DFT results

LaCu2Sb2S2O4 (space group Fmmm, no. 69), Zn_Cu defect, 1 in every 6 substituted / r²SCAN (remark: doubtful: it includes the strain energy of another functional's geometry) / substitution energy -1.0 eV
IrSn (space group P-3m1), Pb substituting for Ir, 1 in 18 / r²SCAN+SOC (remark: doubtful: it includes the strain energy of another functional's geometry) / substitution energy 1.8 eV
geikielite (MgTiO3) (space group R-3), Rh substituting for Ti, 1 in 8 / r²SCAN / substitution energy 8.4 eV
LaAu2Ge2 (space group I4/mmm, no. 139), Ag_Au defect, 1 in every 10 substituted / r²SCAN+rVV10 / substitution energy 0.2 eV